{"compound": "BaTiTe3", "space_group": "P63/mmc", "method": "r2SCAN+rVV10", "mean Bader basin volume (Ba) [Å³]": 29.5, "mean Bader basin volume (Ti) [Å³]": 10.8, "mean Bader basin volume (Te) [Å³]": 39.6}
{"compound": "Pd₅AuTe", "space_group": "P4/mmm", "method": "r2SCAN", "field gradient Vzz (Te) [×10²¹ V/m²]": -3.91, "field gradient's asymmetry (Te)": 0.00}